First-principles data

amorphous SiO2 with 4.1 OH per nm², reaction O-H* + Sn(NMe2)4 → O-Sn(NMe2)3* + HNMe2 (first ligand exchange), 1.45 nm² cell by r2SCAN+rVV10 (remark: not checked against measurements; one patch of a glass that a learned potential made) -> reactant adsorption energy (negative if bound) -1.62 eV, reaction energy ΔE, separated reactants → separated products -1.55 eV, energy of reaction from isolated reactants to isolated products, at the best site identified -1.64 eV, E(adsorbed products) − E(separated reactants), before desorption -2.06 eV, energy of desorption of the gaseous product 0.52 eV
2×1-reconstructed Si(001) with rebonded SB steps, otherwise H-terminated, reaction H2O(g) → OH* + H* (dissociative adsorption) at the two atoms of the upper terrace's last dimer (bare Si and bare Si), surface supercell of 4.73 nm² by r2SCAN+rVV10 (remark: not checked against measurements) -> reactant adsorption energy (negative if bound) -0.65 eV, ΔE<sub>rxn</sub> from the separated reactants to the product -2.71 eV